Simulation summary

Q: What does DFT-PBEsol give for CaPtAgGe2 (space group F222) (on the lattice of SrPtAgGe2)?
A: The lowest zone-center optical phonon frequency (negative if imaginary) is 28.62 1/cm.

Q: What does SevenNet-l3i5 (machine-learned potential) give for MnP-type PtSi (+1.5% biaxial strain parallel to (100))?
A: The lowest zone-center optical phonon frequency (negative if imaginary) is -46.44 1/cm.

Task: estimate the DFT-PBEsol result for monoclinic ordered Mg0.6Zn0.4S0.2Te0.8 (space group Cm, monoclinic).
Answer: lowest zone-center optical phonon frequency (negative if imaginary) 40.12 1/cm

Q: What does optPBE-vdW give for HgZnSSe (space group R3m)?
A: The lowest zone-center optical phonon frequency (negative if imaginary) is 18.04 1/cm.

Q: What does DFT-r2SCAN give for trigonal Ru2NiAl3 (space group P-3m1, trigonal)?
A: The lowest zone-center optical phonon frequency (negative if imaginary) is 196.3 1/cm.

Task: estimate the DFT-PBEsol result for HfVGe2 (space group Imm2).
Answer: lowest zone-center optical phonon frequency (negative if imaginary) 74.08 1/cm, λep 0.745 and electron mean free path (EMFP) at room temperature 1.617 nm

Q: What does DFT-PBEsol give for orthorhombic LaPd4Zn (space group Cmmm, orthorhombic) (-4.5% biaxial strain parallel to (100))?
A: The lowest zone-center optical phonon frequency (negative if imaginary) is 50.12 1/cm.

Task: estimate the DFT-HSE06 result for MgAlIn2 (space group I-4m2) (+3% biaxial strain in the (001) plane, other dimensions held).
Answer: lowest zone-center optical phonon frequency (negative if imaginary) 78.08 1/cm

Task: estimate the EAM (force field) result for orthorhombic PtAl (space group Pmmn, orthorhombic) (remark: doubtful: it relaxed to a cell whose proportions differ from the given one's by over 8%).
Answer: lowest zone-center optical phonon frequency (negative if imaginary) 82.32 1/cm

Task: estimate the DFT-PBEsol result for tetragonal PdAuCu (space group I4mm, tetragonal).
Answer: lowest zone-center optical phonon frequency (negative if imaginary) 112.4 1/cm, 300 K lattice-scattering resistivity in the basal plane 2.358 μΩ-cm, 300 K lattice-scattering resistivity along c 2.446 μΩ-cm, λep 0.116 and electron mean free path (EMFP) at room temperature 44.73 nm

Task: estimate the SevenNet-0 (machine-learned potential) result for orthorhombic TiTa2C3 (space group Immm, orthorhombic).
Answer: lowest zone-center optical phonon frequency (negative if imaginary) 83.73 1/cm

Task: estimate the DFT-PBEsol result for RbKMgH4 (space group I4mm) (at 20 GPa).
Answer: lowest zone-center optical phonon frequency (negative if imaginary) 119.0 1/cm, ε∞ (isotropic average) 3.790, n∞ (orientational average) 1.947 and birefringence Δn (ne − no) -0.015

Q: What does DFT-HSE06 give for cubic Fe7Co (space group Im-3m, cubic)?
A: The lowest zone-center optical phonon frequency (negative if imaginary) is 144.4 1/cm.

Task: estimate the DFT-HSE06 result for tetragonal HfCoGe2 (space group P4/nmm, tetragonal).
Answer: lowest zone-center optical phonon frequency (negative if imaginary) 97.81 1/cm

Q: What does DFT-r2SCAN give for cubic HfFe5 (space group F-43m, cubic) (ε = +3.6% along [110], all other strain components zero)?
A: The lowest zone-center optical phonon frequency (negative if imaginary) is 143.3 1/cm.

Task: estimate the PET-OMat-S (machine-learned potential) result for tetragonal AuGaSe2 (space group P4_2/m, tetragonal) (-1% biaxial strain parallel to (110)).
Answer: lowest zone-center optical phonon frequency (negative if imaginary) 40.21 1/cm

Task: estimate the DFT-HSE06 result for rhombohedral ordered Hg0.2Zn0.8S0.2Se0.8 (space group R3m, rhombohedral) (-0.5% biaxial strain parallel to (10-10)).
Answer: lowest zone-center optical phonon frequency (negative if imaginary) 25.32 1/cm

Task: estimate the SevenNet-l3i5 (machine-learned potential) result for cubic LaAuF6 (space group Fm-3m, cubic).
Answer: lowest zone-center optical phonon frequency (negative if imaginary) -391.9 1/cm

Q: What does Stillinger-Weber (force field) give for rhombohedral ordered Cd0.5Hg0.25Zn0.25Se (space group R3m, rhombohedral)?
A: The lowest zone-center optical phonon frequency (negative if imaginary) is 39.93 1/cm.

Task: estimate the PET-OMAD-S (machine-learned potential) result for KLiZnO2 (space group P3m1).
Answer: lowest zone-center optical phonon frequency (negative if imaginary) 114.7 1/cm, direction-averaged lattice contribution to the thermal conductivity at room temperature 6.522 W/(m K), κph(300 K) perpendicular to the c axis 7.649 W/(m K), κph ∥ c at room temperature 4.270 W/(m K) and isotopically pure lattice thermal conductivity κ_pure at room temperature, averaged over x, y and z 6.636 W/(m K)

Q: What does DFT (LDA) give for rhombohedral CsCl3 (space group R-3m, rhombohedral)?
A: The lowest zone-center optical phonon frequency (negative if imaginary) is 81.07 1/cm.

Q: What does PET-OMAD-S+D3(BJ) (machine-learned potential) give for stannite Cu2CdSiTe4 (space group I-42m, tetragonal)?
A: The lowest zone-center optical phonon frequency (negative if imaginary) is 35.46 1/cm.

Q: What does PET-MAD-S 1.6+D3(BJ) (machine-learned potential) give for trigonal CsK2F3 (space group P-3m1, trigonal)?
A: The lowest zone-center optical phonon frequency (negative if imaginary) is 62.44 1/cm.

Task: estimate the DFT-r2SCAN result for SrCu (space group R-3m) (-1% uniaxial strain along [0001]).
Answer: lowest zone-center optical phonon frequency (negative if imaginary) 69.34 1/cm